{"formula": "Pd₄AuSn", "sg": "C2/m", "case": "+1.5% uniaxial deformation along [001]", "xc": "HSEsol", "atomic volume [Å3/atom]": 15.6}